When Mn substituting for Cu in MoCuAl4 [P4/mmm] (1 in 4) is calculated with WC (remark: doubtful: it includes the strain energy of another functional's geometry), the substitution energy is 1.39 eV.

When Ta4V3Rh [P4/mmm] is calculated with r²SCAN, the lattice constant a is 4.442 Å and the lattice constant c is 6.319 Å.

When Bi at the Cd position (site 5 of 7) in Cd7Se6Te [R3m] (1/21 substitution) is calculated with r2SCAN+D3(BJ)-ATM, the theoretical widest gap near the Fermi level is 0.556 eV and the theoretical gap between filled and empty levels is 0.000 eV.

We ran r2SCAN+D3(BJ) on P at the Se position (site 2 of 3) in Zn6S2Se3Te [Cm] (1/9 substitution) and found that its substitution energy is 1.87 eV.

When the (1 0 0) facet of CaNi4Sb2 [P42/mnm] (thickness t = 3.8 Å) is calculated with r²SCAN, the surface energy is 1.24 J/m2.

When TiMoSe4 [Cm] is calculated with r2SCAN+D3(BJ)-ATM, the theoretical band gap is 0.00 eV.

We ran HSE on ordered CdAl0.5In1.5O4 [R-3m] and found that its formation energy is -1.73 eV/atom.

When a neutral F self-interstitial in α-cristobalite beryllium difluoride [P41212] (calculated in a cell of 48 atoms) is calculated with DSH, the theoretical widest gap near the Fermi level is 7.373 eV, the theoretical gap between filled and empty levels is 5.411 eV, the net spin moment of the cell is 1 μB and the largest spin moment on one atom is 0.845 μB.